formula  method  off-diagonal fraction κOD/κL at 300 K from phonon Boltzmann transport at the HSE06 level [%]  mean frequency-normalised phonon linewidth at 300 K from HSE06 Boltzmann transport [%]
O'3-NaNiO₂  Boltzmann equation in the hybrid HSE06  1.20  1.72